Calculated properties

Cu$_{2}$In$_{2}$Se$_{3}$S (C2), (110) face / r²SCAN+rVV10 / surface energy σ: 0.6 J/m2